Calculated properties

compound, space group, theory, bulk modulus [GPa]
Cd6SSe2Te3, C2/m, PET-MAD-S 1.6 (machine-learned potential), 59
intermetallic Ir5GaAl4, P4/mmm, PET-OMat-S (machine-learned potential), 224
Sr2HgPBi, P21/m, MACE-MPA-0 (machine-learned potential), 31
MgBe3S3Se, Pmm2, r²SCAN, 82